Calculated properties

formula & space group & theory & result \\
\hline
Li$_4$SnO$_4$ & P-43m, no. 215 & r²SCANh & net magnetic moment μ 0.00 μB per atom \\
Na$_6$Mn$_2$Cl$_{11}$ & P-1, no. 2 & r²SCAN+U & ΔH$_f$ -1.81 eV atom⁻¹ \\
CrSCl (chromium thiochloride) & Imma, no. 74 & r²SCAN+rVV10 & ΔH$_f$ -1.02 eV atom⁻¹ \\
TlAsF$_6$ (thallium(I) hexafluoroarsenate) & R-3m, no. 166 & DFT-r2SCAN & theoretical VBM–CBM gap 5.38 eV \\